{"formula": "trigonal TiTa7Al2C6", "sg": "P3m1, No. 156", "xc": "GGA-PBEsol", "enthalpy of formation [eV per atom]": -0.70}
{"formula": "trigonal MgCd2PAs (11-20) surface", "sg": "P3m1, No. 156", "case": "film thickness 6.3 Å", "xc": "revPBE", "remark": "doubtful: it includes the strain energy of another functional's geometry", "specific surface energy [J/m²]": 0.44}
{"formula": "LiCd", "sg": "P4/mmm", "xc": "MACE-MPA-0 (machine-learned potential)", "remark": "doubtful", "atomic volume [A^3/atom]": 18.4}
{"formula": "tetragonal ZrTiCoSi2 (1 0 0) surface", "sg": "I-4m2, No. 119", "case": "film thickness 7.5 Å", "xc": "GGA-PBEsol", "magnetization M [μ_B/atom]": 0.15}
{"formula": "Fe2C", "sg": "Pnnm", "case": "(001) surface, 5.6 Å film", "xc": "GGA-PBE", "remark": "doubtful: it includes the strain energy of another functional's geometry", "specific surface energy [J/m²]": 2.65}
{"formula": "BaAl4", "sg": "I4/mmm", "xc": "MACE-MPA-0 (machine-learned potential)", "atomic volume [A^3/atom]": 23.7}
{"formula": "trigonal MoSeTe", "sg": "P-3m1, No. 164", "case": "two-dimensional crystal, 1-layer slab", "xc": "GLLB-SC", "hole effective mass (harmonic mean over directions) [m_0]": 0.816}
{"formula": "Na2Re2AsP", "sg": "P4mm", "case": "neutral Na vacancy (next to 1 As, 4 Na, 4 P and 4 Re), under +3% of biaxial strain in the (001) plane, 24-atom cell", "xc": "GGA-PBE", "average outward breathing displacement of the defect's nearest neighbours [Å]": -0.040, "maximum atomic displacement in the host lattice [Å]": 0.103}
{"formula": "hexagonal SbVSe4", "sg": "P-6m2, No. 187", "xc": "PBE+D3(BJ)", "density of states within about 0.4 eV of the Fermi energy [states/eV per atom]": 0.512, "degree of spin polarisation around E_F [%]": -11.35, "largest single-site spin moment (m_max) [Bohr magnetons]": 0.930}
{"formula": "Hf3Ge2SiN8", "sg": "C2/m", "xc": "SevenNet-l3i5 (machine-learned potential)", "shear modulus (VRH average) [GPa]": 69.69, "Hill-averaged Young's modulus [GPa]": 187.5, "highest Γ-point phonon frequency of the simulation cell [cm-1]": 800.4, "ν_VRH": 0.345, "longitudinal acoustic velocity (polycrystalline average) [km s⁻¹]": 5.923, "transverse sound velocity v_t of the polycrystalline aggregate [km s⁻¹]": 2.879}
{"formula": "trigonal Cd3SSeTe", "sg": "P3m1, No. 156", "xc": "GGA-PBEsol", "remark": "doubtful", "c44 [GPa]": 9.95, "ν_VRH": 0.406}
{"formula": "Rb2Pd3Se4", "sg": "Fddd", "case": "(010) surface, 8.5 Å film", "xc": "r²SCAN", "average nearest-neighbor distance ⟨d_NN⟩ [Å]": 2.660, "film thickness measured between the outermost atomic centers [Å]": 6.983, "minimum atomic pair distance r_min [Å]": 2.372}
{"formula": "monoclinic ordered Sn0.5Ge0.5Se1.5S0.5", "sg": "Pm, No. 6", "xc": "DFT-LDA", "energy of mixing ΔE_mix (reference states: SnGeSe4 and SnGeS4, both in space group P2/m) [meV atom⁻¹]": 12.20}
{"formula": "orthorhombic PbTiO3", "sg": "Cmm2, No. 35", "case": "indium-on-lead substitution (InPb), doped with 25% indium and biaxially strained by +1% in the (110) plane", "xc": "HSE", "remark": "doubtful", "calculated maximum bandgap in the neighbourhood of the Fermi energy [eV]": 1.165}
{"formula": "orthorhombic K2PbPCl", "sg": "Cmmm, No. 65", "xc": "GGA-PBE", "remark": "doubtful: the k-mesh, or the interpolation on it, may be too coarse", "cell length c [Å]": 5.235, "calculated density [g cm⁻³]": 3.375, "average nearest-neighbor distance ⟨d_NN⟩ [Å]": 2.920}
{"formula": "orthorhombic MgCdZnS3", "sg": "C222_1, No. 20", "xc": "PET-OMAD-S (machine-learned potential)", "atomic volume [A^3/atom]": 22.0}
{"formula": "anatase-type ZrO2", "sg": "I41/amd", "case": "(001) surface, 13.3 Å film", "xc": "GGA-PBEsol", "average nearest-neighbor distance ⟨d_NN⟩ [Å]": 2.066, "film thickness measured between the outermost atomic centers [Å]": 11.65, "minimum atomic pair distance r_min [Å]": 2.060}
{"formula": "trigonal Ga2AlAsSb2 (11-20) surface", "sg": "P3m1, No. 156", "case": "film thickness 8.5 Å", "xc": "SCAN", "remark": "doubtful: it includes the strain energy of another functional's geometry", "specific surface energy [J/m²]": 0.58}
{"formula": "monoclinic BeCd4Se2Te3 (0 1 0) surface", "sg": "Cm, No. 8", "case": "film thickness 8.7 Å", "xc": "DFT-LDA", "remark": "doubtful: it includes the strain energy of another functional's geometry", "specific surface energy [J/m²]": 0.37}
{"formula": "monoclinic ordered Cs2Sb1.5AsP0.5", "sg": "Cm, No. 8", "xc": "GGA-PBE", "atomic volume [A^3/atom]": 46.8}
{"formula": "trigonal Al6C3SeS2 (10-10) surface", "sg": "P31m, No. 157", "case": "film thickness 15.5 Å", "xc": "HSEsol", "calculated direct band gap [eV]": 2.256}
{"formula": "monoclinic NiCu (1 1 0) surface", "sg": "C2/m, No. 12", "case": "film thickness 4.7 Å", "xc": "WC", "remark": "doubtful: it includes the strain energy of another functional's geometry", "specific surface energy [J/m²]": 2.80}
{"formula": "Al4BAs5", "sg": "R3m", "case": "neutral As-on-Al antisite (site 2 of 4), 40-atom cell", "xc": "B3LYP", "remark": "doubtful: the k-mesh, or the interpolation on it, may be too coarse", "total magnetic moment per cell [Bohr magnetons]": 0.000, "largest single-site spin moment (m_max) [Bohr magnetons]": 0.000}
{"formula": "R-phase BiFeO3", "xc": "PBE+U", "largest single-site spin moment (m_max) [Bohr magnetons]": 4.181, "measured": "ordered moment 3.7 μB (perovskite, for Fe, neutron diffraction)"}
{"formula": "ZrTiGe2O8", "sg": "Immm", "xc": "DFT-LDA", "calculated maximum bandgap in the neighbourhood of the Fermi energy [eV]": 1.243, "calculated gap between the highest occupied and lowest unoccupied levels [eV]": 1.243}
{"formula": "hexagonal MoIr (11-20) surface", "sg": "P-6m2, No. 187", "case": "film thickness 6.9 Å", "xc": "GGA-PBEsol", "specific surface energy [J/m²]": 3.47}
{"formula": "rhombohedral SrCu4As2", "sg": "R-3m, No. 166", "xc": "r²SCAN", "density of states within about 0.4 eV of the Fermi energy [states/eV per atom]": 0.200}
{"formula": "monoclinic Hf3W3C5", "sg": "Cm, No. 8", "case": "tantalum-on-hafnium substitution (TaHf) (site 1 of 2), doped with 16.7% tantalum", "xc": "LAK", "density of states within about 0.4 eV of the Fermi energy [states/eV per atom]": 0.339}
{"formula": "trigonal ZrMoCN", "sg": "P3m1, No. 156", "xc": "DFT-LDA", "cell parameter a [Å]": 2.999, "cell length c [Å]": 5.511, "calculated density [g cm⁻³]": 8.246, "average nearest-neighbor distance ⟨d_NN⟩ [Å]": 2.178, "minimum atomic pair distance r_min [Å]": 2.137}
{"formula": "Co3Au", "sg": "Pm-3m", "xc": "LAK", "density of states within about 0.4 eV of the Fermi energy [states/eV per atom]": 0.600, "degree of spin polarisation around E_F [%]": -61.26, "largest single-site spin moment (m_max) [Bohr magnetons]": 2.029}
{"formula": "NiCo2S4", "sg": "Fd-3m", "xc": "GGA-PBEsol", "atomic volume [A^3/atom]": 14.0}
{"formula": "rhombohedral ordered In0.8Al0.2P", "sg": "R3m, No. 160", "xc": "PET-OMat-S (machine-learned potential)", "c44 [GPa]": 29.55}